First-principles data

* Ge7C in Pm: GFN1-xTB (tight binding) (remark: without LO-TO splitting) maximum zone-center phonon frequency (no LO-TO splitting) 444 cm^-1